First-principles data

Calculations on the gas-phase ion-pair formation e⁻ + Ta(NtBu)(NEtMe)3 → Ta(NEtMe)3⁺ + NtBu⁻ + e⁻ with B2GP-PLYP-D3(BJ)//ωB97X-D3(BJ) (remark: not checked against measurements) yield a thermodynamic energy threshold E_thr at 0 K of 10.96 eV.
With r2SCAN-D4//ωB97X-D3(BJ), we obtain for the reaction CH₃CHF₂(g) + e⁻ → CH₃CF₂⁻(g) + H(g) (parent molecule: 1,1-difluoroethane) (remark: not checked against measurements) a thermodynamic energy threshold E_thr at 0 K of 3.53 eV.
Calculations on the gas-phase dissociative ionization e⁻ + HfF2(NMe2)2 → HfF2(NMe2) + NMe2⁺ + 2 e⁻ with B2GP-PLYP-D3(BJ)//ωB97X-D3(BJ) (remark: not checked against measurements; a ground state's spin is unsure; the ion is taken intact, though it has a lower isomer) yield a thermodynamic energy threshold E_thr at 0 K of 12.91 eV.
Calculations on the gas-phase dissociative ionization e⁻ + Mo(C4H6) → Mo + 1,3-C4H6⁺ + 2 e⁻ (ligand: butadiene) with B2GP-PLYP-D3(BJ)//ωB97X-D3(BJ) (remark: not checked against measurements; a ground state's spin is unsure) yield a thermodynamic energy threshold E_thr at 0 K of 10.22 eV.
Calculations on the gas-phase ion-pair formation e⁻ + (CH2SiH2)2 → C2H7Si2⁺ (SMILES [CH]1[SiH2]C[SiH2]1) (rearranged) + H⁻ + e⁻ (parent molecule: 1,3-disilacyclobutane) with ωB97M-V//ωB97X-D3(BJ) (remark: not checked against measurements) yield a thermodynamic energy threshold E_thr at 0 K of 9.86 eV.
Calculations on the gas-phase ion-pair formation e⁻ + VI → V⁺ + I⁻ + e⁻ with B2GP-PLYP-D3(BJ)//ωB97X-D3(BJ) (remark: not checked against measurements) yield a thermodynamic energy threshold E_thr at 0 K of 6.68 eV.
With CCSD(T)//ωB97X-D3(BJ), we obtain for the gas-phase electron–SiOCl₂ collision process yielding the SiCl₂⁺ fragment ion, a neutral O atom and 2 free electrons (remark: not checked against measurements) a thermodynamic energy threshold E_thr at 0 K of 15.09 eV.
Calculations on the gas-phase ion-pair formation e⁻ + GeHF3 → GeF3⁺ + H⁻ + e⁻ with ωB97M-V//ωB97X-D3(BJ) (remark: not checked against measurements) yield a thermodynamic energy threshold E_thr at 0 K of 12.92 eV.
With B2GP-PLYP-D3(BJ)//ωB97X-D3(BJ), we obtain for the gas-phase dissociative electron attachment e⁻ + c-C4H3F5 → C4H2F5 (SMILES FC1[CH]C(F)(F)C1(F)F) + H⁻ (parent molecule: 1,1,2,2,3-pentafluorocyclobutane) (remark: not checked against measurements) a thermodynamic energy threshold E_thr at 0 K of 3.81 eV.
Calculations on the gas-phase ion-pair process e⁻ + Sb(SH)₃ → Sb(SH)₂⁺ + SH⁻ + e⁻ with PBE0-D3(BJ)//ωB97X-D3(BJ) (remark: not checked against measurements) yield a thermodynamic energy threshold E_thr at 0 K of 7.65 eV.
Calculations on the reaction PH₂(SH)(g) + e⁻ → PH₂(g) + SH⁻(g) with r2SCAN-D4//ωB97X-D3(BJ) (remark: not checked against measurements) yield a thermodynamic energy threshold E_thr at 0 K of 0.49 eV.
Calculations on the gas-phase ion-pair formation e⁻ + Rh(EtCp)(CO)2 → Rh(EtCp)(CO)⁻ + CO⁺ + e⁻ with ωB97M-V//ωB97X-D3(BJ) (remark: not checked against measurements) yield a thermodynamic energy threshold E_thr at 0 K of 14.92 eV.
With CCSD(T)//ωB97X-D3(BJ), we obtain for the gas-phase dissociative electron attachment e⁻ + GeH3(iPr) → GeH3 + iPr⁻ (remark: not checked against measurements) a thermodynamic energy threshold E_thr at 0 K of 3.31 eV.
With ωB97M-V//ωB97X-D3(BJ), we obtain for the gas-phase dissociative ionization e⁻ + SiH2(NHtBu) → SiH2 + NHtBu⁺ (rearranged) + 2 e⁻ (remark: not checked against measurements) a thermodynamic energy threshold E_thr at 0 K of 8.03 eV.
With ωB97M-V//ωB97X-D3(BJ), we obtain for the gas-phase dissociative ionization e⁻ + GaMe(iBu) → Ga(iBu) + CH3⁺ + 2 e⁻ (remark: not checked against measurements) a thermodynamic energy threshold E_thr at 0 K of 11.19 eV.
With ωB97M-V//ωB97X-D3(BJ), we obtain for the gas-phase ion-pair formation e⁻ + PbBr2 → PbBr⁺ + Br⁻ + e⁻ (remark: not checked against measurements) a thermodynamic energy threshold E_thr at 0 K of 6.89 eV.
With PBE0-D3(BJ)//ωB97X-D3(BJ), we obtain for the gas-phase dissociative electron attachment e⁻ + W(OMe)3 → W(OMe)2⁻ + OCH3 (remark: not checked against measurements) a thermodynamic energy threshold E_thr at 0 K of 3.49 eV.
With CCSD(T)//ωB97X-D3(BJ), we obtain for the reaction CoF(OH)(g) + e⁻ → CoF(g) + OH⁻(g) (remark: not checked against measurements; a ground state's spin is unsure) a thermodynamic energy threshold E_thr at 0 K of 2.66 eV.
With r2SCAN-D4//ωB97X-D3(BJ), we obtain for the gas-phase dissociative electron attachment e⁻ + RuCp(allyl)(CO) → RuCp(CO) + allyl⁻ (remark: not checked against measurements) a thermodynamic energy threshold E_thr at 0 K of 3.11 eV.
Calculations on electron-impact dissociative attachment of ClO₂ gas forming ClO and O⁻ with r2SCAN-D4//ωB97X-D3(BJ) (remark: not checked against measurements) yield a thermodynamic energy threshold E_thr at 0 K of 1.34 eV.
With ωB97M-V//ωB97X-D3(BJ), we obtain for electron-impact dissociative attachment of WO₂Cl gas forming WOCl and O⁻ (remark: not checked against measurements) a thermodynamic energy threshold E_thr at 0 K of 5.52 eV.
Calculations on the dissociative (e,2e) ionization of gas-phase CF₃CN to CN⁺ and neutral CF₃ (parent molecule: trifluoroacetonitrile) with CCSD(T)//ωB97X-D3(BJ) yield a thermodynamic energy threshold E_thr at 0 K of 18.81 eV.
Calculations on the gas-phase ion-pair formation e⁻ + BH2(OSiMe3) → BH(OSiMe3)⁺ + H⁻ + e⁻ with PBE0-D3(BJ)//ωB97X-D3(BJ) (remark: not checked against measurements) yield a thermodynamic energy threshold E_thr at 0 K of 9.28 eV.
With B2GP-PLYP-D3(BJ)//ωB97X-D3(BJ), we obtain for the gas-phase dissociative ionization e⁻ + HNsBu2 → CH3CH2CH(CH3)NH + CH3CHCH2CH3⁺ + 2 e⁻ (parent molecule: di-sec-butylamine) (remark: this method's mean absolute error is over its lab check's limit) a thermodynamic energy threshold E_thr at 0 K of 10.52 eV.